ωB97X-D3(BJ) run on transition state of the gas-phase ligand exchange Rh(acac)(cod) + AlI3 → Rh(cod)I + Al(acac)I2, singlet path, step 2 of 2; acac: acetylacetonate, cod: 1,5-cyclooctadiene finished: Al-O distance (bond that the reaction forms) = 1.77 Å, Al-O Mayer bond order (bond that the reaction forms) = 0.95
ωB97X-D3(BJ) run on the gas-phase protolysis AlH(CH3)2 + CH3CH(CH3)OH → AlH(CH3CH(CH3)O)(CH3) + CH4 finished: Al-O distance (new bond in the first product) = 1.70 Å, Al-O Mayer bond order (new bond in the first product) = 1.16, Hirshfeld charge on the Al in the first product = 0.58 e, H-C distance (new bond in the second product) = 1.10 Å, H-C Mayer bond order (new bond in the second product) = 1.00